monoclinic hafnium oxide, Mn-for-Hf substitution, net spin 5 μB at charge +2 and 4 μB at charge +1 by HSE06 (remark: the spin is unsure; such energies were too low in their lab check) → photon energy of vertical emission on electron capture at charge +2, if radiative 4.43 eV